DFT results

## non-crystalline In-Ga oxide of metal composition In:Ga = 1:1, O atom (bonded to 3 Ga; to 1 In and 3 Ga without the defect; 1.82 Å from the defect) at an O vacancy (charge +2; the missing O was bonded to 2 In and 2 Ga; nearest metals Ga at 2.0 Å, Ga at 2.1 Å, In at 2.4 Å, In at 2.5 Å and Ga at 3.2 Å)
r²SCAN results
remark: such values missed their lab check; a learned potential made the glass
¹⁷O NMR quadrupolar coupling parameter C_Q: -5.13 MHz
ηQ: 0.81

## a-InGaZnO (In:Ga:Zn = 3:1:1), O atom (bonded to 3 In at 2.05 to 2.18 Å), quenched sample no. 8, free of defects
r2SCAN with semicore states results
remark: such values missed their lab check; a learned potential made the glass
¹⁷O NMR quadrupolar coupling parameter C_Q: 5.14 MHz

## non-crystalline In-Ga oxide of metal composition In:Ga = 2:1, O atom (bonded to 1 In and 2 Ga; 3.03 Å from the defect) at an O vacancy (charge +2; the missing O was bonded to 2 In and 1 Ga; nearest metals Ga at 2.0 Å, In at 2.3 Å, In at 2.6 Å, Ga at 2.9 Å and Ga at 3.7 Å)
HSE06 on r2SCAN geometries results
remark: such values missed their lab check; a learned potential made the glass
¹⁷O NMR quadrupolar coupling parameter C_Q: 5.43 MHz

## amorphous Ga-Zn oxide (Ga:Zn = 1:1), O atom (bonded to 1 Ga and 3 Zn; 2.73 Å from the defect) (the lower in coupling of 2 such) at an O vacancy (charge +2; the missing O was bonded to 2 Ga and 2 Zn; nearest metals Ga at 1.8 Å, Ga at 2.0 Å, Zn at 2.1 Å, Zn at 2.6 Å and Zn at 3.4 Å)
HSE06 on r2SCAN geometries results
remark: such values missed their lab check; a learned potential made the glass
¹⁷O NMR quadrupolar coupling parameter C_Q: -3.91 MHz

## non-crystalline In-Zn oxide of metal composition In:Zn = 5:1, O atom (bonded to 2 In and 2 Zn; to 1 In and 2 Zn without the defect; 3.92 Å from the defect) at an O vacancy (charge +2; the missing O was bonded to 4 In; nearest metals In at 1.8 Å, In at 2.4 Å, In at 2.9 Å, In at 3.0 Å and Zn at 3.2 Å)
HSE06 on r2SCAN geometries results
remark: such values missed their lab check; a learned potential made the glass
¹⁷O NMR quadrupolar coupling parameter C_Q: -2.20 MHz

## amorphous In-Ga oxide (In:Ga = 1:5), O atom (bonded to 3 Ga at 1.83 to 2.00 Å), defect-free, quenched sample 5
LAK on r2SCAN geometries results
remark: such values missed their lab check; a learned potential made the glass
¹⁷O NMR quadrupolar coupling parameter C_Q: 4.73 MHz

## a-InGaZnO (In:Ga:Zn = 1:3:6), O atom (bonded to 1 Ga and 3 Zn; 3.42 Å from the defect) at interstitial H (charge +1; as a hydroxyl; nearest metals Zn at 2.5 Å, Zn at 2.5 Å, Zn at 2.6 Å, Ga at 3.1 Å and In at 3.6 Å)
LAK on r2SCAN geometries results
remark: such values missed their lab check; a learned potential made the glass; includes a lasting rearrangement of the glass; the sign means little, as η is near 1
¹⁷O NMR quadrupolar coupling parameter C_Q: -2.38 MHz

## amorphous In-Zn oxide (In:Zn = 1:2), O atom (bonded to 1 In and 3 Zn; 3.09 Å from the defect) at interstitial H (charge +1; as a hydroxyl; nearest metals Zn at 2.3 Å, In at 2.7 Å, Zn at 2.8 Å, In at 2.9 Å and Zn at 3.0 Å)
LAK on r2SCAN geometries results
remark: such values missed their lab check; a learned potential made the glass; includes a lasting rearrangement of the glass
¹⁷O NMR quadrupolar coupling parameter C_Q: -2.26 MHz

## amorphous In-Ga-Zn oxide (In:Ga:Zn = 1:4:1), O atom (bonded to 1 In and 2 Ga; 3.80 Å from the defect) at interstitial H (charge +1; as a hydroxyl; nearest metals Ga at 2.4 Å, Ga at 2.6 Å, In at 2.6 Å, Zn at 2.8 Å and In at 3.3 Å)
LAK on r2SCAN geometries results
remark: such values missed their lab check; a learned potential made the glass; includes a lasting rearrangement of the glass
¹⁷O NMR quadrupolar coupling parameter C_Q: 4.42 MHz

## non-crystalline Ga-Zn oxide of metal composition Ga:Zn = 1:5, O atom (bonded to 4 Zn; 2.72 Å from the defect) at interstitial H (charge -1; as H on metal; nearest metals Zn at 1.6 Å, Zn at 1.8 Å, Zn at 3.0 Å, Zn at 3.0 Å and Zn at 3.2 Å)
r²SCAN results
remark: such values missed their lab check; a learned potential made the glass; usually not the lowest form at this charge
¹⁷O NMR quadrupolar coupling parameter C_Q: 1.62 MHz
ηQ: 0.58

## non-crystalline In-Zn oxide of metal composition In:Zn = 1:1, O atom (bonded to 2 In and 2 Zn; 2.88 Å from the defect) at interstitial H (charge -1; as H on metal; nearest metals Zn at 1.7 Å, In at 1.9 Å, Zn at 2.9 Å, Zn at 3.3 Å and Zn at 3.4 Å)
r²SCAN results
remark: such values missed their lab check; a learned potential made the glass; usually not the lowest form at this charge; includes a lasting rearrangement of the glass
¹⁷O NMR quadrupolar coupling parameter C_Q: -2.32 MHz
ηQ: 0.52

## a-InGaZnO (In:Ga:Zn = 2:3:1), O atom (bonded to 1 In, 2 Ga and 1 Zn; 3.01 Å from the defect) at an O vacancy (charge 0; the missing O was bonded to 2 In and 1 Ga; nearest metals Ga at 1.5 Å, In at 1.7 Å, In at 2.5 Å, Ga at 2.8 Å and Zn at 3.1 Å)
LAK on r2SCAN geometries results
remark: such values missed their lab check; a learned potential made the glass
¹⁷O NMR quadrupolar coupling parameter C_Q: -2.41 MHz

## a-InGaZnO (In:Ga:Zn = 1:1:2), O atom (of a hydroxyl; neighbours In at 2.18 Å (which has 6 O), In at 2.19 Å (6 O); H at 0.970 Å; 0.97 Å from the defect) at interstitial H (charge +1; as a hydroxyl; nearest metals In at 2.7 Å, In at 2.8 Å, Zn at 2.9 Å, Zn at 2.9 Å and Ga at 3.1 Å)
HSE06 on r2SCAN geometries results
remark: such values missed their lab check; a learned potential made the glass
¹⁷O NMR quadrupolar coupling parameter C_Q: -6.63 MHz
ηQ: 0.75

## non-crystalline In-Ga oxide of metal composition In:Ga = 3:1, O atom (bonded to 3 In and 1 Ga; 2.91 Å from the defect) at an O vacancy holding two H (charge 0; as two H on metals; the missing O was bonded to 3 In and 1 Ga; nearest metals Ga at 2.1 Å, In at 2.2 Å, In at 2.2 Å, In at 2.3 Å and In at 3.6 Å)
HSE06 on r2SCAN geometries results
remark: such values missed their lab check; a learned potential made the glass
¹⁷O NMR quadrupolar coupling parameter C_Q: 1.47 MHz

## a-InGaZnO (In:Ga:Zn = 4:1:1), O atom (bonded to 1 In, 1 Ga and 2 Zn; to 1 In, 1 Ga and 1 Zn without the defect; 3.55 Å from the defect) at an O vacancy with one H 3.5 Å away (charge -1; as H on metal; the missing O was bonded to 2 In and 1 Ga; the metals nearest to the vacant site are In at 1.7 Å, In at 1.8 Å, In at 2.1 Å, In at 3.0 Å and In at 3.6 Å)
LAK on r2SCAN geometries results
remark: such values missed their lab check; a learned potential made the glass; it may ionize in a larger cell; metals trap two of the electrons, and in HSE06 such forms are almost never as stable as charge +1
¹⁷O NMR quadrupolar coupling parameter C_Q: 2.55 MHz

## amorphous InGaZnO4 of low density (5.24 g/cm³), O atom (bonded to 2 In, 1 Ga and 1 Zn; 2.65 Å from the defect) at an O vacancy with one H 2.5 Å away (charge -1; as H on metal; the missing O was bonded to 2 In and 2 Zn; the metals nearest to the vacant site are In at 1.7 Å, Zn at 1.8 Å, In at 2.1 Å, Zn at 2.3 Å and Ga at 3.4 Å)
LAK on r2SCAN geometries results
remark: such values missed their lab check; a learned potential made the glass; it may ionize in a larger cell; metals trap two of the electrons, and in HSE06 such forms are almost never as stable as charge +1; the sign means little, as η is near 1
¹⁷O NMR quadrupolar coupling parameter C_Q: 1.88 MHz

## a-InGaZnO (In:Ga:Zn = 3:2:1), O atom (bonded to 3 In and 2 Zn at 2.09 to 2.48 Å), quenched sample no. 5, free of defects
LAK on r2SCAN geometries results
remark: such values missed their lab check; a learned potential made the glass
¹⁷O NMR quadrupolar coupling parameter C_Q: -2.70 MHz

## amorphous In-Ga-Zn oxide (In:Ga:Zn = 10:1:1), O atom (bonded to 4 In at 2.15 to 2.26 Å), defect-free, quenched sample 5
r2SCAN with semicore states results
remark: such values missed their lab check; a learned potential made the glass
¹⁷O NMR quadrupolar coupling parameter C_Q: -1.36 MHz

## amorphous In-Ga oxide (In:Ga = 1:2), O atom (bonded to 1 In and 2 Ga; 3.97 Å from the defect) at an O vacancy holding two H (charge +2; as one H on metal and a hydroxyl; the missing O was bonded to 3 Ga; nearest metals Ga at 2.0 Å, Ga at 2.1 Å, Ga at 2.3 Å, Ga at 2.8 Å and Ga at 3.1 Å)
r²SCAN results
remark: such values missed their lab check; a learned potential made the glass
¹⁷O NMR quadrupolar coupling parameter C_Q: 6.09 MHz
ηQ: 0.25

## non-crystalline Ga-Zn oxide of metal composition Ga:Zn = 2:1, O atom (bonded to 3 Ga; 1.93 Å from the defect) at interstitial H (charge +1; as a hydroxyl; nearest metals Zn at 2.3 Å, Ga at 2.4 Å, Ga at 2.9 Å, Zn at 3.0 Å and Ga at 3.1 Å)
r²SCAN results
remark: such values missed their lab check; a learned potential made the glass; includes a lasting rearrangement of the glass
¹⁷O NMR quadrupolar coupling parameter C_Q: 4.16 MHz
ηQ: 0.56

## amorphous In-Ga-Zn oxide (In:Ga:Zn = 3:1:2), O atom (bonded to 2 In, 1 Ga and 1 Zn; 3.53 Å from the defect) at an O vacancy holding one H (charge -1; as H on metal; the missing O was bonded to 3 In and 1 Ga; nearest metals In at 2.0 Å, Ga at 2.1 Å, In at 2.2 Å, In at 2.2 Å and Zn at 3.3 Å)
HSE06 on r2SCAN geometries results
remark: such values missed their lab check; a learned potential made the glass; it may ionize in a larger cell; metals trap two of the electrons, and in HSE06 such forms are almost never as stable as charge +1
¹⁷O NMR quadrupolar coupling parameter C_Q: -1.21 MHz

## non-crystalline Ga-Zn oxide of metal composition Ga:Zn = 1:2, O atom (of a hydroxyl; neighbours Zn at 2.08 Å (which has 4 O), Zn at 2.21 Å (3 O), Zn at 2.24 Å (5 O); H at 0.969 Å; 0.97 Å from the defect) at interstitial H (charge -1; as a hydroxyl; nearest metals Zn at 2.3 Å, Zn at 2.4 Å, Zn at 2.6 Å, Zn at 2.7 Å and Ga at 3.0 Å)
r²SCAN results
remark: such values missed their lab check; a learned potential made the glass; metals trap two of the electrons, and in HSE06 such forms are almost never as stable as charge +1; includes a lasting rearrangement of the glass
¹⁷O NMR quadrupolar coupling parameter C_Q: -6.62 MHz
ηQ: 0.24

## non-crystalline In-Zn oxide of metal composition In:Zn = 1:5, O atom (bonded to 2 In and 2 Zn; 3.06 Å from the defect) at an O vacancy (charge 0; the missing O was bonded to 2 In and 2 Zn; nearest metals In at 1.2 Å, Zn at 2.0 Å, In at 2.5 Å, Zn at 2.7 Å and Zn at 3.6 Å)
LAK on r2SCAN geometries results
remark: such values missed their lab check; a learned potential made the glass; the sign means little, as η is near 1
¹⁷O NMR quadrupolar coupling parameter C_Q: 1.72 MHz

## non-crystalline In-Zn oxide of metal composition In:Zn = 1:3, O atom (bonded to 2 In and 2 Zn at 2.01 to 2.28 Å), quenched sample no. 5, free of defects
r2SCAN with semicore states results
remark: such values missed their lab check; a learned potential made the glass
¹⁷O NMR quadrupolar coupling parameter C_Q: -1.54 MHz

## a-InGaZnO (In:Ga:Zn = 1:2:1), O atom (bonded to 2 In and 1 Zn; 2.78 Å from the defect) at an O vacancy (charge +2; the missing O was bonded to 2 Ga and 2 Zn; nearest metals Ga at 2.1 Å, Zn at 2.2 Å, Zn at 2.5 Å, Ga at 2.6 Å and Ga at 3.4 Å)
LAK on r2SCAN geometries results
remark: such values missed their lab check; a learned potential made the glass
¹⁷O NMR quadrupolar coupling parameter C_Q: 4.74 MHz

## amorphous In-Ga-Zn oxide (In:Ga:Zn = 5:1:3), O atom (bonded to 3 In; 2.92 Å from the defect) at an O vacancy (charge +2; the missing O was bonded to 3 In and 1 Zn; nearest metals Zn at 2.1 Å, In at 2.5 Å, In at 2.6 Å, In at 2.8 Å and Zn at 3.1 Å)
HSE06 on r2SCAN geometries results
remark: such values missed their lab check; a learned potential made the glass; includes a lasting rearrangement of the glass
¹⁷O NMR quadrupolar coupling parameter C_Q: 4.75 MHz

## a-InGaZnO (In:Ga:Zn = 2:1:1), O atom (bonded to 3 In; 3.82 Å from the defect) at an O vacancy (charge 0; the missing O was bonded to 1 In and 2 Ga; nearest metals In at 1.6 Å, Ga at 1.7 Å, Ga at 2.2 Å, Zn at 3.4 Å and Zn at 3.5 Å)
HSE06 on r2SCAN geometries results
remark: such values missed their lab check; a learned potential made the glass
¹⁷O NMR quadrupolar coupling parameter C_Q: 4.73 MHz

## amorphous In-Zn oxide (In:Zn = 2:1), O atom (bonded to 3 In and 1 Zn; 3.96 Å from the defect) at an O vacancy (charge +2; the missing O was bonded to 3 In and 1 Zn; nearest metals In at 2.3 Å, In at 2.5 Å, In at 2.6 Å, In at 2.8 Å and Zn at 2.9 Å)
r²SCAN results
remark: such values missed their lab check; a learned potential made the glass; includes a lasting rearrangement of the glass
¹⁷O NMR quadrupolar coupling parameter C_Q: 3.14 MHz
ηQ: 0.66

## a-InGaZnO (In:Ga:Zn = 2:1:3), O atom (bonded to 1 In and 2 Ga at 1.82 to 2.10 Å), quenched sample no. 5, free of defects
r2SCAN with semicore states results
remark: such values missed their lab check; a learned potential made the glass
¹⁷O NMR quadrupolar coupling parameter C_Q: 3.79 MHz

## a-InGaZnO (In:Ga:Zn = 2:1:2), O atom (bonded to 1 In, 1 Ga and 2 Zn; to 1 Ga and 2 Zn without the defect; 3.94 Å from the defect) at interstitial H (charge -1; as H on metal; nearest metals Zn at 1.7 Å, Ga at 2.0 Å, Zn at 2.0 Å, Ga at 3.1 Å and Zn at 3.2 Å)
HSE06 on r2SCAN geometries results
remark: such values missed their lab check; a learned potential made the glass; usually not the lowest form at this charge
¹⁷O NMR quadrupolar coupling parameter C_Q: 1.78 MHz